Computed values

alpha-aluminum oxide, Al-site Ge (Ge_Al), charge +1, no free-carrier scattering, 1e20 defects/cm³; r2SCAN + T-matrix and Boltzmann transport (remark: this method missed its lab check on dopants that give free carriers; the defect's scattering is probably a little low); mean phonon-defect scattering rate (2 THz): 0.23 ns⁻¹; mean phonon-defect scattering rate (3 THz): 1.5 ns⁻¹; mean phonon-defect scattering rate (4 THz): 6.8 ns⁻¹; mean phonon-defect scattering rate (6 THz): 110 ns⁻¹; mean phonon-defect scattering rate (8 THz): 91 ns⁻¹; mean phonon-defect scattering rate (12 THz): 68 ns⁻¹
zinc-blende InAs [F-43m], C on As's site, charge -1, no free-carrier scattering, 1e20 defects/cm³; HSE06 (partly with r2SCAN force constants) + T-matrix and Boltzmann transport (remark: the same calculation in r2SCAN missed its lab check on dopants that give free carriers; the defect's scattering is probably a little low); mean phonon-defect scattering rate (0.5 THz): 0.033 ns⁻¹; mean phonon-defect scattering rate (1 THz): 0.97 ns⁻¹; mean phonon-defect scattering rate (1.5 THz): 16 ns⁻¹; mean phonon-defect scattering rate (2 THz): 67 ns⁻¹
bixbyite indium(III) oxide, Al at an interstitial site (Alᵢ), charge +3, no free-carrier scattering, 1e20 defects/cm³; HSE06 (partly with r2SCAN force constants) + T-matrix and Boltzmann transport (remark: the same calculation in r2SCAN missed its lab check on dopants that give free carriers; the defect's scattering is probably a little low); mean phonon-defect scattering rate (0.5 THz): 0.26 ns⁻¹; mean phonon-defect scattering rate (1 THz): 5.6 ns⁻¹; mean phonon-defect scattering rate (1.5 THz): 51 ns⁻¹; mean phonon-defect scattering rate (2 THz): 110 ns⁻¹; mean phonon-defect scattering rate (3 THz): 150 ns⁻¹; mean phonon-defect scattering rate (4 THz): 150 ns⁻¹
cubic gallium arsenide, Ga-site Pd (Pd_Ga), charge -1, no free-carrier scattering, 1e20 defects/cm³; r2SCAN + T-matrix and Boltzmann transport (remark: this method missed its lab check on dopants that give free carriers; the defect's scattering is probably a little low; rough, as its electronic state depends on the k-points; rough, as an atom is too loosely held to be harmonic; sensitive to a small gap between the defect's levels); mean phonon-defect scattering rate (0.5 THz): 0.17 ns⁻¹; mean phonon-defect scattering rate (1 THz): 110 ns⁻¹; mean phonon-defect scattering rate (1.5 THz): 48 ns⁻¹; mean phonon-defect scattering rate (2 THz): 76 ns⁻¹; mean phonon-defect scattering rate (3 THz): 56 ns⁻¹; mean phonon-defect scattering rate (4 THz): 15 ns⁻¹